Computed values

formula & symmetry & theory & calculated band-gap energy [eV] \\
\hline
Zn$_{2}$HfSiO$_{6}$ & R3 & PBE0@PBE & 6.16 \\
K$_{2}$PtF$_{6}$ (potassium hexafluoroplatinate(IV)) & P$\bar{3}$m1 & RPBE & 2.54 \\